Computed values

DFT (r2SCAN) run on Ca2AgO2(AsO4) (Cmc21) finished: O 2p orbital occupancy per atom = 5.1, oxygen 2p band centre (filled states only, valence band top at zero) = -2.05 eV
DFT (r2SCAN) run on Ta2Ru3Pd3 (Pmmm, No. 47) finished: unscreened Drude plasma energy = 4.89 eV, minimum principal-axis bare plasma energy ħω_p,min = 3.90 eV, lowest plasmon energy ħω_pl = 9.78 eV, fraction of incident sunlight absorbed by an opaque specimen = 38 %, visible transmittance T_vis at a film thickness of 10 nm = 10 %, energy width ΔE of the hyperbolic window = 0.00 eV
r2SCAN+rVV10 shifted to the HSE06 gap run on Cs5KH6 (C2/m, No. 12) finished: n(0) = 1.69, electronic dielectric constant = 2.87, real refractive index (589 nm) = 1.75, long-wavelength Δn = 0.001, birefringence (λ = 589 nm) = 0.001, constringence = 15
DFT (r2SCAN) run on Sc3HfIr12 (P4/mmm, No. 123) finished: unscreened Drude plasma energy = 5.78 eV, minimum principal-axis bare plasma energy ħω_p,min = 5.42 eV, lowest plasmon energy ħω_pl = 13.21 eV, plasmonic quality factor −ε1/ε2 at 633 nm = 0.24, fraction of incident sunlight absorbed by an opaque specimen = 33 %, visible transmittance T_vis at a film thickness of 10 nm = 18 %
hybrid DFT (HSE06) run on K2MgSnS4 (I-4, No. 82) finished: calculated band gap = 3.58 eV
r2SCAN+rVV10 run on C20H8S2 (P21/c, No. 14) finished: ΔE_hull = 160 meV per atom, energy of cohesion = 5.89 eV/atom, D_calc = 1.66 g cm⁻³
DFT (r2SCAN) run on Rb2GdF6 (P-62m) finished: CIELAB lightness = 15, a* = 0.00, b* coordinate in CIELAB colour space = -5, C* value in CIELAB color space = 5
DFT (r2SCAN) run on La3Rh2Zn2Si4 (Immm, No. 71) finished: small-sphere absorption in water over the 400–700 nm range = 15 μm²/μm³, small-sphere absorption in water over the 700–1350 nm range = 6.3 μm²/μm³
r2SCAN+rVV10 run on RbPaS3 (Pm-3m, No. 221) finished: valence-band separation Ev1 − Ev2 = 0.00 eV
r2SCAN+rVV10 run on Y5SbTe4 (I4/mmm, No. 139) (remark: metallic, and in good metals electrons carry most of the heat) finished: Pugh's ductility index (B/G) = 2.33, longitudinal speed of sound = 4.08 km s⁻¹, transverse elastic wave velocity vt = 2.13 km s⁻¹, mean sound speed = 2.38 km s⁻¹, Debye characteristic temperature = 231 K, minimum lattice thermal conductivity κ_min = 0.49 W/(m K)
DFT (r2SCAN) run on WRh4Pt4 (I4/mmm) finished: unscreened Drude plasma energy = 5.66 eV, minimum principal-axis bare plasma energy ħω_p,min = 5.54 eV, plasmonic quality factor −ε1/ε2 at 633 nm = 0.35, fraction of incident sunlight absorbed by an opaque specimen = 26 %, visible transmittance T_vis at a film thickness of 10 nm = 9 %, energy width ΔE of the hyperbolic window = 0.00 eV
hybrid DFT (HSE06) run on CsEuZnTe3 (Cmcm) finished: calculated band gap = 0.00 eV
hybrid DFT (HSE06) run on CaSn(SO4)2 (P-3m1, No. 164) finished: calculated band gap = 4.82 eV
DFT (r2SCAN) run on CaCd2In (Cmcm, No. 63) finished: reflectivity at 450 nm = 68 %, reflectivity at 550 nm = 68 %, reflectivity at 633 nm = 64 %, reflectivity at 650 nm = 64 %
DFT (r2SCAN) run on NdNi9Si2 (I41/amd, No. 141) finished: C11 = 302 GPa, C12 = 134 GPa, C13 = 125 GPa, C33 = 304 GPa, C44 = 82.7 GPa, C66 = 86.1 GPa
DFT (r2SCAN) run on ZrTi6Sn4 (R-3m, No. 166) finished: magnetic moment = 0.00 μB/atom